First-principles data

| crystal | space group | method | net moment [μB/atom] |
|---|---|---|---|
| Ni1 Pd2 Pt3 | C2/c, monoclinic | r2SCAN | 0.5 |
| B2 Co1 Nb2 | Cmmm, orthorhombic | r2SCAN | 0.0 |